Computed values

PBEsol run on ordered AlP0.8As0.2 (R3m) finished: static k value = 10.7
r2SCAN run on Ta2WSi2 (P4/mbm) finished: cell parameter a = 6.545 Å, length of lattice vector c = 3.536 Å, density = 13.20 g/cc, average distance from each atom to its closest neighbor = 2.506 Å
PBEsol run on MgPb4Te2S2Se (C2/m) finished: average electron effective mass = 0.19 m₀
LDA run on ordered Ge0.5Si0.5O2 (Cmmm), +4.5% shear strain between [001] and [100] finished: E_strained − E_unstrained = 11.92 meV per atom, τ = 10.10 GPa